First-principles data

- NH₂/H-terminated GaN(101̄0) (one NH₂ per surface Ga, one H per surface N), etch step *NH + HCl(g) → Cl (on 1 Ga) + *NH-H (HCl splitting its H-Cl bond), 0.99 nm² cell: HSE06-D3(BJ)//r2SCAN+rVV10 (remark: not checked against measurements) reaction energy (from the separated reactants to the product) 0.86 eV
- face-centered cubic Ir, Mn_Ir–V_Ir center, in the lowest form on its migration path: PBEsol (remark: a rival form or path lies close; this method missed its lab check) relaxation volume -7.2 Å³
- Nb (Im-3m), N trapped at a vacancy, N next to 6 Nb: r2SCAN (remark: rough, from a coarse k-mesh) relaxation volume -2.2 Å³
- cubic Si (Fd3̄m), cleavage along a (111) plane doped with Sb at Si sites, 1.95 Sb per nm² or 1 per 4 primitive cells of the plane, neutral cell, cut between atomic planes 2.36 Å apart: HSE06 on r2SCAN geometries (remark: not checked against measurements; may depend on the slab's thickness; less certain, as the guest may lift the face's reconstruction) change in the relaxed work of separation per Sb atom (its segregation energy from the crystal to the new surface, negative if it embrittles) -2.00 eV, relative change in the relaxed work of separation (from the pure crystal's) -20.4 %, relaxed work of separation (both faces together) 2.43 J/m²
- the gas-phase reaction HfEt4 + H2S → HfEt3(SH) + C2H6: ωB97M(2)//PBE0-D3(BJ) (remark: not checked against measurements; the barrier from the reactants' complex may be much higher) activation enthalpy at 298 K (one step, from separated reactants) 8.3 kJ/mol
- additional F atom in a-Mo₂C, in one cell, at the most stable site, with nearby atoms Mo 2.22, Mo 2.23, Mo 2.23, Mo 2.26 Å away, without zero-point energy: PBEsol on rescaled r2SCAN geometries (remark: not checked against measurements; a most stable site has a host atom moved to another place, and a lower one may have been missed; a learned potential made the glass) solution energy at the most stable site (per atom, from F2 gas) -1.04 eV
- AlH(CH₃)I* dissociation to Al(CH₃)I* + H* on the (110) face of the γ phase of TiAl, Al-terminated: harmonic transition-state theory on r2SCAN+rVV10//rev-vdW-DF2 (remark: the same calculation in rev-vdW-DF2 missed its lab check on barriers; the saddle has no imaginary mode on a rigid slab; the saddle is mainly another motion than the bond's breaking; the slab's lower magnetic state isn't used) log10 of the forward rate constant in s⁻¹ (200 °C) 12.1, log10 of the forward rate constant in s⁻¹ (300 °C) 12.2, log10 of the forward rate constant in s⁻¹ (400 °C) 12.3, log10 of the backward rate constant in s⁻¹ (300 °C, per site at unit coverages) 7.3, log10 of the reaction probability per collision from the gas (300 °C) 0.0
- Si substituting for Al at the coincidence interface of RuAl(110) with Ta-terminated WC-type TaN(0001), most stable site, one solute atom per 1.51 nm², matched at 6:10 surface cells, rotated by 24.7°, TaN strained by 1.6% and -0.5%: r2SCAN (remark: an idealized interface, with no sites tried inside the TaN) shortest Si-Ru distance from the solute 2.32 Å, shortest Si-Ta distance from the solute 2.59 Å, shortest Si-Al distance from the solute 2.81 Å, Bader charge of the Si solute 0.42 e, Voronoi volume of the Si solute 13.0 Å³
- an isolated pair of neutral Ru and Pb atoms, lowest electronic state found, head-on collision, by centre-of-mass energy: scalar-relativistic PBE0 (remark: not checked against measurements) distance of closest approach (at 300 eV) 1.000 Å, distance of closest approach (at 1000 eV) 0.750 Å, distance of closest approach (at 3000 eV) 0.550 Å
- CaF2 (Fm-3m), Cl migration by the vacancy mechanism, path: the lowest for long-range travel, on F's site, paired with a vacancy of F, charge +1: r2SCAN (remark: not checked against measurements) lowest principal value of the saddle's elastic dipole less the ground state's orientation average (positive if it expands the crystal) -1.0 eV, middle principal value of the saddle's elastic dipole less the ground state's orientation average (positive if it expands the crystal) 1.0 eV, highest principal value of the saddle's elastic dipole less the ground state's orientation average (positive if it expands the crystal) 6.7 eV
- gaseous Ru(PH3), name: (phosphine)ruthenium: B2GP-PLYP-D3(BJ)//ωB97X-D3(BJ) (remark: the singlet is spin-contaminated, so the true gap is probably about twice this; a species has a lower, rearranged form) electronic energy of the singlet relative to the triplet 0.23 eV
- B2 adsorbed on the Ru(0001) surface: r2SCAN+rVV10//rev-vdW-DF2 (remark: the same calculation in rev-vdW-DF2 missed its lab check) formation energy (against BH3(g) and H2(g)) -2.63 eV
- gaseous Mo(dmae)2, name: bis(2-dimethylaminoethoxo)molybdenum: ωB97X-D3(BJ) (remark: a ground state's spin is unsure) Mo-O distance (center to ligand) 2.066 Å, Mo-N distance (center to ligand) 2.238 Å, N-Mo-N angle 178 degrees, smallest N-Mo-O angle 80 degrees, largest N-Mo-O angle 100 degrees, O-Mo-O angle 180 degrees
- the reactant complex of the gas-phase reaction MoOF4 + SiH(OSiH3)3 → MoH(O)F3 + SiF(OSiH3)3, singlet; second reactant: a molecular model of a hydride; surface modeled: silica: ωB97X-D3(BJ) Mo-F distance (bond that the reaction breaks) 1.86 Å, Mo-F Mayer bond order (bond that the reaction breaks) 0.85, Si-H distance (bond that the reaction breaks) 1.46 Å, Si-H Mayer bond order (bond that the reaction breaks) 0.99, Mo-H distance (bond that the reaction forms) 3.51 Å, Mo-H Mayer bond order (bond that the reaction forms) 0.00
- gas-phase reaction BiH2(OMe) → BiH + MeOH: transition-state theory on ωB97M-V//PBE0-D3(BJ) (remark: not checked against measurements; the products need a change of spin) log10 of the high-pressure rate constant in s⁻¹ (200 °C) -3.8, log10 of the high-pressure rate constant in s⁻¹ (300 °C) -0.8, log10 of the high-pressure rate constant in s⁻¹ (400 °C) 1.3
- gas-phase dissociative electron attachment e⁻ + Se(vinyl) → Se⁻ + C2H3: CCSD(T)//ωB97X-D3(BJ) (remark: not checked against measurements) thermochemical threshold energy at 0 K 1.17 eV